formula	space group	system	theory	remark	result
ZrPbO3	Pbam, #55	interstitial Pt atom	r2SCAN	this charge state isn't settled	shortest Pt–O bond length, q = +5 2.05 Å
rhombohedral BaTiO3	R3m	Pt on Ti's site	HSE06	-	shortest Pt–O bond length, q = +4 1.88 Å; off-center displacement of Pt (charge state +4) 0.18 Å; shortest Pt–O bond length, q = +2 1.88 Å; off-center displacement of Pt (charge state +2) 0.20 Å; shortest Pt–O bond length, q = +1 1.94 Å; off-center displacement of Pt (charge state +1) 0.19 Å
Pb2ZrTiO6	R3m	Pt on Zr's site	r2SCAN	-	shortest Pt–O bond length, q = +3 1.92 Å; off-center displacement of Pt (charge state +3) 0.23 Å; shortest Pt–O bond length, q = +2 1.92 Å; off-center displacement of Pt (charge state +2) 0.22 Å; shortest Pt–O bond length, q = +1 1.93 Å; off-center displacement of Pt (charge state +1) 0.22 Å
rutile GeO2	P4_2/mnm, #136	Pt dopant on a Ge site	DD-RSH-CAM	-	shortest Pt–O bond length, q = +1 1.90 Å; off-center displacement of Pt (charge state +1) 0.01 Å; shortest Pt–O bond length, q = 0 1.96 Å; off-center displacement of Pt (charge state 0) 0.01 Å